Computed values

mBJ predicts that Li₄Mg₂ON₂ in #156 has a calculated TB-mBJ bandgap of 2.40 eV.